DFT results

compound, space group, case, method, remark, result
monoclinic HfO2, "P21/c, monoclinic", "Ir(Hf), total magnetization (μB): 0 for q = -5, 1 for q = -6, metastable minimum for q = -5", HSE06, the same atoms are lower as another defect; an unsure charge correction, offset ΔQ of the potential energy curve minima for charge states -5 and -6 5.04 amu^½ Å; maximum atomic displacement between charge states -5 and -6 0.40 angstrom
β-Si3N4, -, "vanadium substitutional on silicon, spin state with total moment 0 μB for defect charge +1 and 1 μB for defect charge 0", HSE06, -, offset ΔQ of the potential energy curve minima for charge states +1 and 0 0.77 amu^½ Å; maximum atomic displacement between charge states +1 and 0 0.07 angstrom